Simulation summary

## hexagonal Nb2AlB6 [P6/mmm]
r2SCAN results
4d-projected electron count per Nb site in the occupied bands: 4.2
occupied Nb 4d band centre relative to EF: -4.62 eV
3p-projected electron count per Al site in the occupied bands: 1.3
occupied Al 3p band centre relative to EF: -8.76 eV
2p-projected electron count per B site in the occupied bands: 2.6
occupied B 2p band centre relative to EF: -6.32 eV